First-principles data

According to vdW-DF-cx, NbMo2 (Fmmm) (remark: without LO-TO splitting) has a highest zone-center phonon frequency of 240 cm⁻¹.

At the GGA-PBE level, V4CN3 (Cmmm) (lattice parameters set to Nb4CN3 values) shows a mean distance to the nearest neighbour of 2.153 Å and a mean distance from the V site to its 6 nearest neighbours of 2.226 Å.